When InGaO3 (R3c, #161) (biaxial ε_∥ = -3%, (0001) plane) is calculated with PBEsol, the energy relative to the unstrained structure is 25.99 meV/atom and the mean in-plane stress σ_∥ (positive = tensile) is -12.61 GPa. When In3GaAs2Sb2 (R3m, #160) (uniaxial [11-20] strain of +1%, laterally clamped) is calculated with PBE, the energy relative to the unstrained structure is 0.675 meV/atom and the σ (uniaxial, tension positive) is 0.744 GPa.